We ran r2SCAN on Li₅MgPb₃ (P3m1) and found that its calculated E_gap is 0.00 eV.
We ran r²SCANh on HfZr₃Mo₈O₃₂ (C2) and found that its calculated E_gap is 4.19 eV.
When SrNi₂BiSb (P2₁/m) is calculated with r2SCAN, the calculated E_gap is 0.00 eV.
When CdAl3Sb3Te (R3m) is calculated with G0W0 with spin-orbit coupling, the calculated E_gap is 1.92 eV.